Calculated properties

| Compound | Space group | Theory | Theoretical VBM–CBM gap [eV] |
|---|---|---|---|
| Be₂(SO₄)F₂ | No. 43 | HSE06 | 9.11 |